DFT results

B1 silver monochloride, (0 0 1) face, 13.6 Å film by r2SCAN meta-GGA → surface energy 0.23 J/m2
NiRhF₆ (R-3, #148), (10-10) face, 5.7 Å film by HSE06 hybrid DFT → net magnetic moment μ 0.25 μ_B/atom
GaAlNP (Pmc2₁, #26), (1 1 0) face, 6.1 Å film by r2SCAN meta-GGA → calculated E_g^dir 2.903 eV
lanthanum scandium oxide (P2₁/m, #11), (0 0 1) face, 6.4 Å film by r²SCAN+rVV10 → ionization potential 5.44 eV
La₂RhAgBi₄ (P-4m2, #115), neutral Bi vacancy (site 1 of 3), 32-atom cell, from the pure elements by PET-MAD-S 1.6 (machine-learned potential) (remark: doubtful: the cell's symmetry or starting geometry may have kept it from a lower structure) → defect formation energy 1.14 eV
Mn₃Co₄Si (I4/mmm, #139), substitutional Zn impurity at the Mn site (site 1 of 2), 1 in 12 by vdW-DF2 → density of states within about 0.4 eV of the Fermi energy 0.643 states/eV per atom, spin polarisation near the Fermi level 66.88 %, total magnetization of the cell 46.95 μB, highest spin magnetic moment among all atomic sites 2.785 μB
ReMoVSe₅Te (Cm, #8) by OFR2 → orientationally averaged effective hole mass (harmonic average) 1.805 m0
V₂CoPd (P4/mmm, #123), (1 1 0) face, 5.5 Å film by HSE12s (remark: doubtful: it includes the strain energy of another functional's geometry) → surface energy 2.41 J/m2
Pt2GeSn (Pmmn), neutral Pt vacancy, 32-atom cell, from the pure elements by PET-OMat-S (machine-learned potential) → defect formation energy 1.17 eV
HfTa₅W₆ (Immm, #71), (0 0 1) face, 20.5 Å film by r²SCAN+SOC → work function 4.91 eV
V5Cr4 (I4/mmm), (110) surface, 12.3 Å film by DFT-LDA → work function 5.10 eV
Pt₃Ag₅ (Cmmm, #65) by HSE06 hybrid DFT → calculated energy gap 0.00 eV